| compound | case | method | remark | solute-induced increase in specific grain boundary resistance [fΩ m²] | area-normalized resistance [fΩ m²] | average probability of electron reflection [%] | ballistic Landauer conductance per unit area [×10¹⁵ S/m²] |
|---|---|---|---|---|---|---|---|
| Mg at the (20-21)[1-210] symmetric tilt grain boundary in hcp Ru | substituting for Ru, 1.39 solute atoms per nm² | PBEsol + Landauer transport | the same calculation in r2SCAN missed its lab check on pure metals' clean boundaries; may not be converged | 0.101 | 0.573 | 46.1 | 0.8049 |
| Co at the Σ3(112)[1-10] symmetric tilt GB in fcc Ir | substituting for Ir, 5.52 solute atoms per nm² | LDA + Landauer transport | the same calculation in r2SCAN missed its lab check on pure metals' clean boundaries; the functionals differ widely on the added resistance; what a magnetic solute adds depends strongly on the functional; may not be converged | 0.076 | 0.633 | 56.1 | 0.8868 |
| Co solute at the fcc Cu Σ5 (001) twist boundary | substituting for Cu, 1.56 solute atoms per nm² | PBEsol + Landauer transport | the same calculation in r2SCAN missed its lab check on pure metals' clean boundaries; the functionals differ widely on the added resistance; what a magnetic solute adds depends strongly on the functional; may not be converged | 0.098 | 0.258 | 22.3 | 0.8630 |
| F solute at the bcc W Σ13 (510)[001] STGB | interstitial, 1.3 solute atoms per nm² | PBEsol + Landauer transport | the same calculation in r2SCAN missed its lab check on pure metals' clean boundaries; may not be converged | 0.422 | 1.18 | 53.1 | 0.4510 |
| Σ3 (111) symmetric tilt grain boundary about the [1-10] axis in CsCl-type NiAl, with Mg substituting for Al | 7.04 solute atoms per nm² | PBEsol + Landauer transport | the same calculation in r2SCAN missed its lab check on pure metals' clean boundaries; may not be converged | 0.617 | 1.30 | 58.4 | 0.4506 |